First-principles data

When the etch step (*Ge)(*Si)SiF2 + HF(g) + H2O(g) → (*Ge)SiF3 + *SiH + H2O(g) (HF breaking the Si-Si back bond, with H2O as the proton's relay; once the site has reacted with 1 HF) on (100)-oriented Si<sub>0.5</sub>Ge<sub>0.5</sub> with a 2×1 surface whose dimer atoms each carry one H (at the Si that starts bonded to F at 1.60, F at 1.61, Si at 2.35 and Ge at 2.39 Å, whose 2.35 Å bond breaks, 1.22 nm² cell) is calculated with transition-state theory on rev-vdW-DF2//r2SCAN+rVV10 (remark: r2SCAN+rVV10 missed its lab check on barriers; a lower path may exist; one random arrangement of the alloy), the log10 of the rate constant of crossing the barrier in s⁻¹ (from the adsorbed state, 25 °C) is -7.9, the log10 of the rate constant of crossing the barrier in s⁻¹ (from the adsorbed state, 250 °C) is 0.0 and the log10 of the rate constant of crossing the barrier in s⁻¹ (from the adsorbed state, 600 °C) is 4.2.

When the etch step (*O)2(*SiCl)SiCl + Cl(g) → (*O)2SiCl2 + *SiCl• (Cl• breaking the Si-Si dimer bond; O inserted in two of its back bonds) on Si(100)-(2×1), with one Cl on each dimer atom (1.18 nm² cell) is calculated with transition-state theory on HSE06-D3(BJ)//r2SCAN+rVV10 with a CCSD(T) cluster correction (remark: this method missed its lab check on barriers; a lower path may exist; its electronic state is in doubt; semilocal DFT tends to lower or remove radicals' barriers), the log10 of the rate constant of crossing the barrier in s⁻¹ (from the adsorbed state, 25 °C) is -0.5 and the log10 of the rate constant of crossing the barrier in s⁻¹ (from the adsorbed state, 250 °C) is 5.1.

We ran transition-state theory on RPBE//r2SCAN+rVV10 on the ligand transfer F* + AlCl(CH3)2 → CH3* + AlFCl(CH3), which hands CH3 to the added Ga atom (originally bonded to 6 F) on GaF<sub>3</sub>(01-12) with a single extra GaF<sub>3</sub> formula unit (2.01 nm² cell) (remark: r2SCAN+rVV10 missed its lab check on barriers; a higher saddle may lie on the way; a lower path may exist; the barrier may be largely the molecule's release from another site) and found that its log10 of the rate constant of crossing the barrier in s⁻¹ (from the adsorbed state, 150 °C) is -1.9, its log10 of the rate constant of crossing the barrier in s⁻¹ (from the adsorbed state, 250 °C) is 0.9 and its log10 of the rate constant of crossing the barrier in s⁻¹ (from the adsorbed state, 350 °C) is 2.8.

When the reaction Ga(C2H5)3(g) + NH2* → NH(Ga(C2H5)2)* + C2H6(g) (exchange with a surface group; the two bonds swap partners) at a surface Al atom on otherwise adsorbate-free AlN(10-10) surface (a neighbouring N bears H, 1.23 nm² cell) is calculated with transition-state theory on RPBE//r2SCAN+rVV10 (remark: not checked against measurements; crowded by its periodic images), the log10 of the rate constant of crossing the barrier in s⁻¹ (from the adsorbed state, 1100 °C) is 7.4, the log10 of the rate constant of crossing the barrier in s⁻¹ (from the adsorbed state, 1350 °C) is 8.3 and the log10 of the rate constant of crossing the barrier in s⁻¹ (from the adsorbed state, 1600 °C) is 9.0.

We ran transition-state theory on r2SCAN+rVV10 on the ligand transfer F* + AlCl(CH3)2 → CH3* + AlFCl(CH3), which hands CH3 to a top La atom (originally bonded to 9 F; already with 1 CH3 in place of as many F) on LaF<sub>3</sub>(0001) (1.33 nm² cell) (remark: this method missed its lab check on barriers; a higher saddle may lie on the way; a lower path may exist; the products lie above the transition state) and found that its log10 of the rate constant of crossing the barrier in s⁻¹ (from the adsorbed state, 150 °C) is -12.4, its log10 of the rate constant of crossing the barrier in s⁻¹ (from the adsorbed state, 250 °C) is -7.7 and its log10 of the rate constant of crossing the barrier in s⁻¹ (from the adsorbed state, 350 °C) is -4.4.

We ran transition-state theory on HSE06-D3(BJ)//r2SCAN+rVV10 on the reaction O-H* + O-Al(OH)2* → (O)2Al(OH)* + H2O (condensation; following O-H* + AlMe3 → O-AlMe2* + CH4 and then O-AlMe2* + H2O → O-AlMe(OH)* + CH4 and then O-AlMe(OH)* + H2O → O-Al(OH)2* + CH4; the grafted Al is bonded to one O and one OH of the surface) on a-SiO<sub>2</sub> at a surface coverage of 4.1 OH/nm² (1.45 nm² cell) (remark: not checked against measurements; one patch of a glass that a learned potential made; the products lie above the transition state) and found that its log10 of the rate constant of crossing the barrier in s⁻¹ (100 °C) is 5.3, its log10 of the rate constant of crossing the barrier in s⁻¹ (200 °C) is 6.8, its log10 of the rate constant of crossing the barrier in s⁻¹ (300 °C) is 7.8 and its log10 of the rate constant of crossing the barrier in s⁻¹ (400 °C) is 8.5.

We ran transition-state theory on HSE06-D3(BJ)//r2SCAN+rVV10 with a CCSD(T) cluster correction on the etch step (*N)2(*NH)SiF + HF(g) → (*N)2SiF2···*NH2 (HF adding across the Si-N back bond (to *NH); biaxially strained by +2%) on β-Si<sub>3</sub>N<sub>4</sub>(0001) with a mixed termination of 6.0 NH<sub>2</sub> nm⁻² and 6.0 NH nm⁻² (1.56 nm² cell) (remark: r2SCAN+rVV10 missed its lab check on barriers; a higher saddle may lie on the way) and found that its log10 of the rate constant of crossing the barrier in s⁻¹ (from the adsorbed state, 25 °C) is -13.8, its log10 of the rate constant of crossing the barrier in s⁻¹ (from the adsorbed state, 250 °C) is -2.5 and its log10 of the rate constant of crossing the barrier in s⁻¹ (from the adsorbed state, 600 °C) is 3.4.

When the ligand transfer F* + AlH(CH3)2 → H* + AlF(CH3)2, which hands H to a top Al atom (originally bonded to 5 F) on non-crystalline AlF<sub>3</sub> (1.39 nm² cell) is calculated with transition-state theory on r2SCAN+rVV10 (remark: this method missed its lab check on barriers; a higher saddle may lie on the way; one site of one small amorphous model; the barrier may be largely the molecule's release from another site; the products lie above the transition state), the log10 of the rate constant of crossing the barrier in s⁻¹ (from the adsorbed state, 150 °C) is 1.8, the log10 of the rate constant of crossing the barrier in s⁻¹ (from the adsorbed state, 250 °C) is 3.9 and the log10 of the rate constant of crossing the barrier in s⁻¹ (from the adsorbed state, 350 °C) is 5.4.

We ran transition-state theory on r2SCAN+rVV10 on the reaction OH* + MeOH → OMe* + H2O (surface group's replacement) on hydroxylated Y<sub>2</sub>O<sub>3</sub>(111) (bixbyite) with 3.1 μ-OH per nm² (1.94 nm² cell) (remark: not checked against measurements; the product isn't quite the equation's; the products lie above the transition state) and found that its log10 of the rate constant of crossing the barrier in s⁻¹ (from the adsorbed state, 100 °C) is 8.5, its log10 of the rate constant of crossing the barrier in s⁻¹ (from the adsorbed state, 200 °C) is 9.5, its log10 of the rate constant of crossing the barrier in s⁻¹ (from the adsorbed state, 300 °C) is 10.1 and its log10 of the rate constant of crossing the barrier in s⁻¹ (from the adsorbed state, 400 °C) is 10.5.

When the reaction SiH2Cl* + H* → SiH2* + HCl(g) (elimination from an adsorbed fragment; the group's Cl leaves with the other site's H, and its Si atom bonds to that site) at an atom of a step's edge and a top atom bonded to it (C-SiH2Cl and Si-H) on otherwise H-covered 4H-SiC(0001) with bilayer steps (2.62 nm² cell) is calculated with transition-state theory on rev-vdW-DF2//r2SCAN+rVV10 (remark: not checked against measurements; the reference surface relaxed to a lower form), the log10 of the rate constant of crossing the barrier in s⁻¹ (1100 °C) is 4.6, the log10 of the rate constant of crossing the barrier in s⁻¹ (1350 °C) is 6.1 and the log10 of the rate constant of crossing the barrier in s⁻¹ (1600 °C) is 7.2.

When the reaction H* + H* → H2(g) (recombinative desorption) at two top atoms that face each other across a trough (Al-H and As-H) on otherwise adsorbate-free AlAs(110) (1.36 nm² cell) is calculated with transition-state theory on RPBE//r2SCAN+rVV10 (remark: r2SCAN+rVV10 missed its lab check on barriers), the log10 of the rate constant of crossing the barrier in s⁻¹ (400 °C) is 9.3, the log10 of the rate constant of crossing the barrier in s⁻¹ (550 °C) is 10.0 and the log10 of the rate constant of crossing the barrier in s⁻¹ (700 °C) is 10.4.

When the reaction Br* + H* → HBr(g) (recombinative desorption) at the two atoms of one dimer (Ge-Br and Ge-H) on Cl/Ge(001)-(2×1), Cl-covered everywhere but the reaction site (2.56 nm² cell) is calculated with transition-state theory on r2SCAN+rVV10 (remark: this method missed its lab check on barriers; the products lie above the transition state), the log10 of the rate constant of crossing the barrier in s⁻¹ (300 °C) is -0.7, the log10 of the rate constant of crossing the barrier in s⁻¹ (400 °C) is 1.4 and the log10 of the rate constant of crossing the barrier in s⁻¹ (500 °C) is 2.9.

When the reaction WCl5 → WCl4* + Cl* (dissociative adsorption) on bare Al(111) surface (1.10 nm² cell) is calculated with transition-state theory on r2SCAN+rVV10 (remark: this method missed its lab check on barriers), the log10 of the rate constant of crossing the barrier in s⁻¹ (from the adsorbed state, 100 °C) is 11.0, the log10 of the rate constant of crossing the barrier in s⁻¹ (from the adsorbed state, 200 °C) is 11.4, the log10 of the rate constant of crossing the barrier in s⁻¹ (from the adsorbed state, 300 °C) is 11.7 and the log10 of the rate constant of crossing the barrier in s⁻¹ (from the adsorbed state, 400 °C) is 11.9.

We ran transition-state theory on RPBE//r2SCAN+rVV10 on the reaction N2H4 → NHNH2* + H* (dissociative adsorption) on RuO<sub>2</sub>(110) surface, no adsorbates or surface termination groups (1.18 nm² cell) (remark: r2SCAN+rVV10 missed its lab check on barriers; its electronic state is in doubt; r2SCAN+rVV10's magnetism here may be an artefact) and found that its log10 of the rate constant of crossing the barrier in s⁻¹ (from the adsorbed state, 100 °C) is 9.3, its log10 of the rate constant of crossing the barrier in s⁻¹ (from the adsorbed state, 200 °C) is 10.0, its log10 of the rate constant of crossing the barrier in s⁻¹ (from the adsorbed state, 300 °C) is 10.5 and its log10 of the rate constant of crossing the barrier in s⁻¹ (from the adsorbed state, 400 °C) is 10.8.

When the reaction O-H* + Zr(NEt2)4 → O-Zr(NEt2)3* + HNEt2 (first ligand exchange) on hydroxylated m-ZrO<sub>2</sub>(-111) slab carrying 4.5 bridging OH groups per square nanometre (1.33 nm² cell) is calculated with transition-state theory on r2SCAN+rVV10 (remark: this method missed its lab check on barriers; a barrierless path may exist), the log10 of the rate constant of crossing the barrier in s⁻¹ (from the adsorbed state, 100 °C) is 11.3, the log10 of the rate constant of crossing the barrier in s⁻¹ (from the adsorbed state, 200 °C) is 11.6, the log10 of the rate constant of crossing the barrier in s⁻¹ (from the adsorbed state, 300 °C) is 11.8 and the log10 of the rate constant of crossing the barrier in s⁻¹ (from the adsorbed state, 400 °C) is 11.9.

When the reaction O-H* + AlCl3 → O-AlCl2* + HCl (first ligand exchange) on anatase TiO<sub>2</sub>(001) surface hydroxylated with 4.7 singly coordinated (terminal) OH per nm² (1.28 nm² cell) is calculated with transition-state theory on HSE06-D3(BJ)//r2SCAN+rVV10 (remark: r2SCAN+rVV10 missed its lab check on barriers), the log10 of the rate constant of crossing the barrier in s⁻¹ (from the adsorbed state, 100 °C) is 1.4, the log10 of the rate constant of crossing the barrier in s⁻¹ (from the adsorbed state, 200 °C) is 3.7, the log10 of the rate constant of crossing the barrier in s⁻¹ (from the adsorbed state, 300 °C) is 5.2 and the log10 of the rate constant of crossing the barrier in s⁻¹ (from the adsorbed state, 400 °C) is 6.3.